Y2RuGe2 [No. 12]; DFT (r2SCAN); ρ: 6.83 g/cm³; E_hull (compound itself excluded from the hull): 1 meV atom⁻¹; cohesive energy: 5.34 eV atom⁻¹; density of states at the Fermi level: 0.50 per eV per atom